LaYO4(0 1 0) surface (Cm), 5.9 Å thin film by DFT (PBEsol) => ionization potential 3.72 eV
In2GaAlTe4 (C2), (100) surface, 10.5 Å film by DFT (PBEsol) (remark: doubtful: the cells may differ in a second way, such as a distortion that only some of them made, so their differences needn't come from the stated change) => ionization potential 5.08 eV
Mg6SSe5(0 1 0) surface (C2/m), 11.5 Å thin film by optB86b-vdW => ionization potential 5.16 eV
Sr2AsI, (11-20) slab, thickness ≈ 9 Å, indices referred to the ordered cell, N substituted for the outermost As by DFT (PBEsol) => ionization potential 2.78 eV
ordered In0.25Al0.75As(11-20) surface (P3m1), 8.2 Å thin film by DFT (PBEsol) => ionization potential 5.40 eV
HfTeSe4 (P2/m), 2D sheet, 4 monolayers by LAK => ionization potential 5.61 eV
ordered SnS0.2Se0.8(1 1 0) surface (C2/m), 7.9 Å thin film by HLE16 => ionization potential 5.57 eV
CdSe(1 0 0) surface (P4_2/mnm), 11.1 Å thin film by DFT (PBEsol) => ionization potential 5.73 eV [observed: CdSe (wurtzite, P63mc): ionisation energy 6.62 eV (photothreshold)]
CsUAgSe3(1 1 0) surface (Cmcm), 4.0 Å thin film by HSE06 hybrid DFT => ionization potential 5.10 eV
In2Te(1 1 0) surface (C2/m), 8.2 Å thin film by r2SCAN meta-GGA => ionization potential 4.53 eV
Rb2Se5(0 1 0) surface (C2/m), 8.5 Å thin film by DFT (PBEsol) => ionization potential 4.29 eV
BaAl2S4, (100) film, about 8 Å thick (on the ordered crystal's own axes), with Te for the outermost S by optB88-vdW => ionization potential 5.84 eV
BeHgZn3Te5(1 0 0) surface (Imm2), 4.3 Å thin film by HSE06 hybrid DFT => ionization potential 5.46 eV
BiAlO3, (001) slab, thickness ≈ 10 Å, indices referred to the ordered cell, La substituted for the outermost Bi by DFT (PBEsol) => ionization potential 5.45 eV
MgCd3ZnTe5(11-20) surface (R3m), 9.0 Å thin film by DFT-LDA => ionization potential 5.52 eV
3R-CuAlO2(11-20) surface, 10.0 Å thin film by HSE06 hybrid DFT => ionization potential 5.36 eV